Calculated properties

Formula & Symmetry & Theory & Formation enthalpy [eV per atom] \\
\hline
Ca3Pb4Se7 & R-3m & r2SCAN+rVV10 & -1.36 \\